Calculated properties

* cubic CaRhGe3(210) surface [Pm-3n]: r²SCAN E_surf 1.0 J/m2
* Sc2Ta2W3Re2 [P-3m1], (0001) surface: r2SCAN+rVV10 E_surf 3.0 J/m2
* rhombohedral Y3Pt4(4-3-11) surface [R-3]: r²SCAN E_surf 1.3 J/m2
* hexagonal LiSr2CuAs2(11-24) surface [P-6m2]: r2SCAN+rVV10 E_surf 0.9 J/m2